Formula & Space group & Case & Functional & Remark & Result \\
\hline
orthorhombic Rb2MnS2 & Ibam & neutral interstitial H atom (H_i), 30-atom supercell & PBE0 & not the ground state & computed maximum bandgap in the neighbourhood of the Fermi energy 2.893 eV; computed energy gap between occupied and unoccupied states 2.893 eV; total magnetic moment per cell 29 μB; highest spin moment of any atom 4.307 μB \\
tetragonal ordered Ga0.8In0.2As & I-4 & - & GFN1-xTB (tight binding) & - & average volume per atom 24 Å³ per atom \\